{"compound": "MnAu12Zn3", "space_group": "P-6m2", "method": "DFT-r2SCAN", "magnetization M [μB/atom]": 0.00}
{"compound": "FeCoNi2", "space_group": "Cmmm", "method": "DFT-r2SCAN", "magnetization M [μB/atom]": 1.56}
{"compound": "RbMnPuCl6", "space_group": "P-31c", "method": "r²SCAN+U+rVV10", "magnetization M [μB/atom]": 0.00}
{"compound": "RbFe(SeO3)(SeO4)", "space_group": "R-3m", "method": "r²SCAN+U", "magnetization M [μB/atom]": 0.00}